First-principles data

Ta3Rh5 [Amm2]
functional: r²SCAN+SOC
average volume per atom: 15.1 Å³/atom